Simulation summary

InGa3P4 in P3m1, -1% biaxial strain in the (10-10) plane by r2SCAN+rVV10 → CBM effective mass 0.19 m_0
AlCuS2 in R-3m, #166 by mBJ → CBM effective mass 0.42 m_0; vs lab value: AlCuS2 (I-42d): electron mass = 0.12 m_e (single crystal, exciton reflectivity analysis)